DFT results

The etch step (*O)3Si(OH) + HF(g) + NH3(g) → (*O)3SiF + H2O(g) + NH3(g) (HF replacing OH, with NH3 as the proton's relay) on a-SiO2 with 2.1 OSiMe3/nm² and 2.1 OH/nm² (at the Si atom initially coordinated to four O atoms at 1.60, 1.61, 1.62 and 1.65 Å, breaking the 1.62 Å bond, 1.45 nm² supercell) was studied in r2SCAN+rVV10 (remark: one patch of a glass that a learned potential made; one site of one small amorphous model), where its highest occupied level of the slab (before the step, relative to vacuum) equals -7.00 eV, its lowest unoccupied level of the slab (before the step, relative to vacuum) equals -1.40 eV, its highest occupied level of the slab (after the step, with any gaseous product gone, relative to vacuum) equals -6.83 eV and its lowest unoccupied level of the slab (after the step, with any gaseous product gone, relative to vacuum) equals -1.26 eV.
The reaction N-H* + Mg(EtCp)2 → N-Mg(EtCp)* + EtCpH (first ligand exchange) on β-Si3N4(0001) with respective NH2 and NH surface densities of 6.0 and 6.0 nm⁻² (cell area 1.50 nm²) was studied in r2SCAN+rVV10, where its highest occupied level of the slab (before the step, relative to vacuum) equals -4.24 eV, its lowest unoccupied level of the slab (before the step, relative to vacuum) equals -0.54 eV, its change in the cell's outward dipole (at the transition state, from the surface before the step) equals -0.14 e Å and its Hirshfeld charge of the reacting N atom (at the transition state) equals -0.36 e.
The reaction O-ZrCl3* + H2O → O-ZrCl2(OH)* + HCl (co-reactant's ligand exchange; following O-H* + ZrCl4 → O-ZrCl3* + HCl; the grafted Zr is bonded to one O and one OH of the surface) on HfO2 (amorphous, OH coverage 6.7 nm⁻²) (cell area 1.19 nm²) was studied in r2SCAN+rVV10 (remark: one patch of a glass that a learned potential made), where its highest occupied level of the slab (before the step, relative to vacuum) equals -6.94 eV, its lowest unoccupied level of the slab (before the step, relative to vacuum) equals -2.98 eV, its highest occupied level of the slab (after the step, with any gaseous product gone, relative to vacuum) equals -6.11 eV and its lowest unoccupied level of the slab (after the step, with any gaseous product gone, relative to vacuum) equals -1.83 eV.
Within r2SCAN+rVV10, the reaction BH2* → BH* + H* (decomposition of an adsorbed fragment; the group's H moves to a surface C atom that is two bonds from its site) at two neighbouring top atoms (C-BH2 and bare C) on otherwise H-covered diamond(111) (cell area 0.88 nm²) (remark: its k-points omit Γ, so the gap may be too wide) is found to have a highest occupied level of the slab (before the step, relative to vacuum) of -4.19 eV and a lowest unoccupied level of the slab (before the step, relative to vacuum) of -2.24 eV.
Within r2SCAN+rVV10, the etch step (*Ge)(*Si)Si(OH)2 + H2O(g) + H2O(g) → (*Ge)Si(OH)3 + *SiH + H2O(g) (H2O breaking the Si-Si back bond, with a second H2O as the proton's relay; once the site has reacted with 1 H2O) on (2×1) Si0.5Ge0.5(100) with one hydrogen atom chemisorbed on each atom of the surface dimers (at the Si whose 2.36 Å bond ruptures, initially bound to O at 1.64 and 1.65 Å, Si at 2.36 Å and Ge at 2.41 Å, lateral cell area 1.22 nm²) (remark: its k-points omit Γ, so the gap may be too wide; one random arrangement of the alloy) is found to have a highest occupied level of the slab (before the step, relative to vacuum) of -4.96 eV and a lowest unoccupied level of the slab (before the step, relative to vacuum) of -3.26 eV.
The etch step *GaF + HF(g) → *GaF-F + H (on 1 As) (HF splitting its H-F bond; once the site has reacted with 1 HF) on bare (110) surface of GaAs (cell area 1.35 nm²) was studied in r2SCAN+rVV10 (remark: its k-points omit Γ, so the gap may be too wide), where its highest occupied level of the slab (before the step, relative to vacuum) equals -5.75 eV and its lowest unoccupied level of the slab (before the step, relative to vacuum) equals -4.03 eV.
Within r2SCAN+rVV10, the etch step PF3(g) → F (on 1 Al) + PF2 (on 1 O) (PF3 breaking its P-F bond) on amorphous Al2O3 with no adsorbates or capping groups (cell area 1.11 nm²) (remark: one patch of a glass that a learned potential made) is found to have a highest occupied level of the slab (before the step, relative to vacuum) of -7.20 eV, a lowest unoccupied level of the slab (before the step, relative to vacuum) of -2.90 eV and a change in the cell's outward dipole (at the transition state, from the surface before the step) of -0.23 e Å.
The reaction O-H* + O-AlMe(OiPr)* → (O)2Al(OiPr)* + CH4 (later ligand exchange; following O-H* + AlMe2(OiPr) → O-AlMe(OiPr)* + CH4; the grafted Al is bonded to one O and one OH of the surface) on Si(100)-(2×1):OH,H (1 OH + 1 H per dimer, all OH on one side of the row) (cell area 1.18 nm²) was studied in r2SCAN+rVV10 (remark: its k-points omit Γ, so the gap may be too wide), where its highest occupied level of the slab (before the step, relative to vacuum) equals -5.44 eV, its lowest unoccupied level of the slab (before the step, relative to vacuum) equals -3.90 eV, its highest occupied level of the slab (after the step, with any gaseous product gone, relative to vacuum) equals -4.83 eV and its lowest unoccupied level of the slab (after the step, with any gaseous product gone, relative to vacuum) equals -3.30 eV.
Within r2SCAN+rVV10, a neutral Y atom on Al's site in clean 2×2-reconstructed AlN(0001) with aluminum adatoms (cell area 1.00 nm²) (remark: includes a rearrangement of the surface; its k-points omit Γ, so the gap may be too wide) is found to have a highest occupied level of the slab (with Y in the top atomic layer (a threefold site), relative to vacuum) of -4.40 eV, a lowest unoccupied level of the slab (with Y in the top atomic layer (a threefold site), relative to vacuum) of -2.84 eV, a highest occupied level of the slab (with Y in the third atomic layer, relative to vacuum) of -4.37 eV and a lowest unoccupied level of the slab (with Y in the third atomic layer, relative to vacuum) of -3.03 eV.
Within r2SCAN+rVV10, the etch step (*Ge)2(*GeH)GeBr + H2O(g) → (*Ge)2GeBr(OH) + *GeH2 (H2O breaking the Ge-Ge dimer bond) on (2×1) Ge(100) with one hydrogen atom chemisorbed on each atom of the surface dimers (cell area 1.28 nm²) (remark: its k-points omit Γ, so the gap may be too wide) is found to have a highest occupied level of the slab (before the step, relative to vacuum) of -5.21 eV and a lowest unoccupied level of the slab (before the step, relative to vacuum) of -3.82 eV.
The etch step *TiF + *O + HF(g) + HF(g) → *TiF-F + *O-H + HF(g), where F is shared with Ti (HF splitting its H-F bond over TiF and O, with a second HF as the proton's relay) on fluorinated anatase TiO2(101) carrying 5.2 on-top (terminal) and 5.2 bridging F per square nanometre (at a site with one Ti that starts bonded to O at 1.86, O at 1.93, O at 1.93, O at 1.96, O at 2.00 and F at 1.98 Å, 1.16 nm² cell) was studied in r2SCAN+rVV10, where its highest occupied level of the slab (before the step, relative to vacuum) equals -9.69 eV, its lowest unoccupied level of the slab (before the step, relative to vacuum) equals -6.76 eV, its highest occupied level of the slab (after the step, with any gaseous product gone, relative to vacuum) equals -9.56 eV and its lowest unoccupied level of the slab (after the step, with any gaseous product gone, relative to vacuum) equals -6.63 eV.
Within r2SCAN+rVV10, the reaction SiH3* → SiH2* + H* (decomposition of an adsorbed fragment; the group's H moves to a surface Ga atom that is two bonds from its site, and its Si atom bonds to a surface P atom that is three or more bonds from its site) at two bonded surface atoms (Ga-SiH3 and P-H) on otherwise adsorbate-free GaP(110) (cell area 1.25 nm²) (remark: its k-points omit Γ, so the gap may be too wide) is found to have a highest occupied level of the slab (before the step, relative to vacuum) of -5.78 eV and a lowest unoccupied level of the slab (before the step, relative to vacuum) of -3.87 eV.
Within r2SCAN+rVV10, the etch step *Zr + *OH + HF(g) + H2O(g) → *Zr-F + H2O(g) + H2O(g) (HF turning OH into H2O, with H2O as the proton's relay) on hydroxylated monoclinic ZrO2(-111) at 2.3 terminal OH nm⁻², 2.3 bridging OH nm⁻² and 2.3 H2O nm⁻² (cell area 1.33 nm²) is found to have a highest occupied level of the slab (before the step, relative to vacuum) of -6.65 eV, a lowest unoccupied level of the slab (before the step, relative to vacuum) of -2.17 eV, a highest occupied level of the slab (after the step, with any gaseous product gone, relative to vacuum) of -6.63 eV and a lowest unoccupied level of the slab (after the step, with any gaseous product gone, relative to vacuum) of -2.20 eV.
Within r2SCAN+rVV10, the etch step *Al + *OH + HCl(g) → *Al-Cl + H2O(g) (HCl turning OH into H2O) on slab of AlN(0001) with H2O on one quarter of the topmost Al atoms and OH on all the others (cell area 1.00 nm²) (remark: one edge is a state of the slab's back; other bonds change too; the polar slab has an unscreened field; the surface is metastable, as it has a lower form) is found to have a highest occupied level of the slab (after the step, with any gaseous product gone, relative to vacuum) of -7.08 eV and a lowest unoccupied level of the slab (after the step, with any gaseous product gone, relative to vacuum) of -3.64 eV.
Within r2SCAN+rVV10, the etch step ClF3(g) → ClF2 (near the surface, with no covalent bond to it) + F (on 3 Mo), where the ClF2 is held as an anion (ClF3 breaking its Cl-F bond) on single-layer MoS2 with one upper-sublayer S vacancy per 16 upper-sublayer S atoms (cell area 1.40 nm²) (remark: its k-points omit Γ, so the gap may be too wide) is found to have a highest occupied level of the slab (before the step, relative to vacuum) of -6.07 eV and a lowest unoccupied level of the slab (before the step, relative to vacuum) of -4.85 eV.